Formula & Space group & Case & Method & Remark & Result \\
\hline
bare amorphous Al2O3 & - & surface Al atom (bonded to 3 O, and to Cl of the adsorbate; 0.1 Å below the adsorbate-free surface's top heavy atom) beside reacted SiH2Cl2 (split into ClH2Si (on O) and Cl (on Al)), coverage 0.90 per nm² & HSE06 ΔSCF on r2SCAN+rVV10 geometries & its lab check passed, but had no case like this; one small patch, and a learned potential made the glass; its calibration, in a metal, may not carry over; other products may be lower & binding energy E$_b$ of the aluminum 2p3/2 level with respect to the vacuum level of the surface without adsorbates (calibrated to one measured line) 79.88 eV \\
amorphous In-Zn oxide (In:Zn = 1:5) & - & O atom (bonded to 4 Zn; 2.79 Å from the defect) at an O vacancy holding one H (charge -1; as H on metal; the missing O was bonded to 4 Zn; nearest metals Zn at 1.9 Å, Zn at 1.9 Å, Zn at 2.0 Å, Zn at 2.5 Å and In at 3.0 Å) & HSE06 on r2SCAN geometries & such values missed their lab check; a learned potential made the glass; it may ionize in a larger cell; metals trap two of the electrons, and in HSE06 such forms are almost never as stable as charge +1 & ¹⁷O NMR quadrupolar coupling parameter C_Q 3.87 MHz \\
Si(110), with one H on each top Si atom & - & etch step (*Si)(*SiH)2Si• + CHF3(g) → (*Si)(*SiH)2SiF + CHF2(g) (the dangling bond taking F from CHF3), 1.25 nm² cell & transition-state theory on RPBE//r2SCAN+rVV10 & r2SCAN+rVV10 missed its lab check on barriers; semilocal DFT tends to lower or remove radicals' barriers & log₁₀ of the barrier-crossing rate (s⁻¹ per free site) from the gas phase at 25 °C and 1 Torr -16.9; log₁₀ of the barrier-crossing rate (s⁻¹ per free site) from the gas phase at 250 °C and 1 Torr -8.3; log₁₀ of the barrier-crossing rate (s⁻¹ per free site) from the gas phase at 600 °C and 1 Torr -3.4 \\
freestanding ($\bar{1}$11)-oriented monoclinic Hf$_{0.5}$Zr$_{0.5}$O$_2$ (P21/c) thin film with a thickness of 6 cation layers & - & Hf and Zr in alternate planes, with 2 H2O taken up on each face, doped with 1 Sr for Hf and 1 O vacancy per 44 Å² cell, dopants in the second cation layer at the face with the higher vacuum level before doping & r2SCAN on r2SCAN+rVV10 geometries & the same calculation in r2SCAN+rVV10 missed its lab check & E$_{seg}$ (vs. film center, < 0 favorable) -0.146 eV per Sr \\
Al(CH$_3$)$_3$ adsorbed on a (110) molybdenum surface already carrying 2.3 acetylacetonate groups per square nanometer & - & 1.75 nm² cell, acac: acetylacetonate & rev-vdW-DF2 & the layer has a lower arrangement that the search missed & nearest-neighbour Al_ads–Mo_surf distance 2.77 angstrom; nearest-neighbour C_ads–Mo_surf distance 2.38 angstrom; nearest-neighbour H_ads–Mo_surf distance 2.11 angstrom; longest Al–C bond in the adsorbed species 2.09 angstrom \\
α-quartz silica & P3$_2$21, no. 154 & Al-Li pair (Al$_\text{Si}$–Li$_\text{i}$), charge 0, atom: Li with 4 O at 1.91 to 2.00 Å, 1 Al at 2.60 Å and 1 Si at 2.61 Å, part of the defect & r2SCAN ΔSCF & such values missed their lab check, which had only other elements & Li 1s core-level binding energy shift relative to interstitial Li in charge state +1 -1.49 eV; initial-state term of ΔE$_B$(Li 1s) (reference: interstitial Li, defect charge +1) -1.45 eV; final-state contribution to the Li 1s core-level shift relative to interstitial Li in charge state +1 -0.04 eV \\
hydrogen adatom on fluorine-precovered iridium (211) (12.8 × 10¹⁴ F atoms/cm²) & - & 1.09 nm² cell & rev-vdW-DF2 & - & Bader charge on the adsorbate (net) -0.02 e; Δφ on adsorption 0.03 eV; upper end of the adsorbate's harmonic vibrational spectrum 1581 cm-1 \\
COOH adsorbed on the (10$\bar{1}$5) surface of Ru precovered with 2.4 Me-amd per nm² & - & 1.69 nm² cell, Me-amd: N,N'-dimethylacetamidinate & RPBE//rev-vdW-DF2 & the same calculation in rev-vdW-DF2 missed its lab check on clean surfaces; the clean surface's cell may differ in width & change in adsorbate binding energy from the clean surface (positive = weakened, negative = strengthened) 0.50 eV \\